First-principles data

Q: What does HSE06 give for AuW₅ (Cmmm, orthorhombic) (cell parameters taken from Ta₅Au)?
A: The lowest zone-center optical phonon frequency (negative if imaginary) is -29.05 1/cm.

Q: What does PBEsol give for Ag2NaNbSe4 (I-42m) (on the lattice of K2NaNbSe4)?
A: The lowest zone-center optical phonon frequency (negative if imaginary) is -86.79 1/cm.